Computed values

r2SCAN run on In5Ga2N7 (P31), temperature: 300 finished: lattice thermal conductivity along the c axis at room temperature (BTE, r2SCAN) = 39.11 W/m-K
r2SCAN+rVV10 run on monoclinic As2O8Te (C2/m, monoclinic), temperature: 300 finished: lattice thermal conductivity along the c axis at room temperature (BTE, r2SCAN) = 10.12 W/m-K
r2SCAN+rVV10 run on orthorhombic indium gallium nitride InGa2N3 (Cmc2_1, orthorhombic), temperature: 300 finished: lattice thermal conductivity along the c axis at room temperature (BTE, r2SCAN) = 76.68 W/m-K, κL enhancement of the isotopically pure crystal over natural abundance at room temperature in r2SCAN with van der Waals interactions = 9.3 %
r2SCAN run on monoclinic Cu2GeO4Zn (P2/m, monoclinic), temperature: 300 finished: lattice thermal conductivity along the c axis at room temperature (BTE, r2SCAN) = 19.36 W/m-K
r2SCAN run on monoclinic CdGeRb2Te6Zn2 (C2/c, monoclinic), temperature: 300 finished: lattice thermal conductivity along the c axis at room temperature (BTE, r2SCAN) = 0.21 W/m-K
r2SCAN run on orthorhombic zirconium tin oxide ZrSnO4 (Cmmm, orthorhombic), temperature: 300, grain: 20 finished: lattice thermal conductivity along the c axis at room temperature (BTE, r2SCAN) = 30.27 W/m-K
r2SCAN+rVV10 run on rhombohedral bismuth cobalt rhodium telluride Bi4CoRh3Te4 (R3, rhombohedral), temperature: 300 finished: lattice thermal conductivity along the c axis at room temperature (BTE, r2SCAN) = 10.25 W/m-K
r2SCAN run on rhombohedral magnesium platinum oxide MgPtO3 (R-3, rhombohedral), temperature: 300 finished: lattice thermal conductivity along the c axis at room temperature (BTE, r2SCAN) = 13.77 W/m-K
r2SCAN+rVV10 run on monoclinic Cs2Ge2Te5 (C2/c, monoclinic), temperature: 300 finished: lattice thermal conductivity along the c axis at room temperature (BTE, r2SCAN) = 0.20 W/m-K
r2SCAN+rVV10 run on Cs2SnTe4 (Pnma), temperature: 300 finished: lattice thermal conductivity along the c axis at room temperature (BTE, r2SCAN) = 0.40 W/m-K
r2SCAN run on tetragonal GeO4Zr (I4_1/amd, tetragonal), temperature: 300 finished: lattice thermal conductivity along the c axis at room temperature (BTE, r2SCAN) = 15.48 W/m-K, r2SCAN lattice thermal conductivity to linear CTE ratio κL/α at room temperature = 5.25 MW/m
r2SCAN run on orthorhombic ordered Cs2Ga0.5Al0.5Bi2 (Pnma, orthorhombic), temperature: 300 finished: lattice thermal conductivity along the c axis at room temperature (BTE, r2SCAN) = 0.38 W/m-K
r2SCAN run on trigonal thorium ruthenium phosphide ThRu2P2 (P3_221, trigonal), temperature: 300 finished: lattice thermal conductivity along the c axis at room temperature (BTE, r2SCAN) = 6.68 W/m-K
r2SCAN run on zinc-blende CGe (F-43m, cubic), temperature: 300, grain: 20 finished: lattice thermal conductivity along the c axis at room temperature (BTE, r2SCAN) = 286.72 W/m-K
r2SCAN run on monoclinic copper silver phosphide CuAgP4 (P2_1, monoclinic), temperature: 300 finished: lattice thermal conductivity along the c axis at room temperature (BTE, r2SCAN) = 1.07 W/m-K
r2SCAN run on tetragonal Al2CTe (I-42d, tetragonal), temperature: 300 finished: lattice thermal conductivity along the c axis at room temperature (BTE, r2SCAN) = 22.69 W/m-K, increase in κL from natural abundance to isotopically pure at room temperature in r2SCAN = 6.2 %